DFT results

Compound & Space group & System & Theory & Density of states within about 0.2 eV of the Fermi level [states/eV per atom] & Energy relative to the unstrained cell [meV/atom] & Uniaxial stress, positive in tension [GPa] \\
\hline
Mo$_{2}$Nb$_{2}$W & No. 12 & uniaxial strain ε = -1.2% along [010] & DFT (PBEsol) & 0.536 & 1.870 & -2.853 \\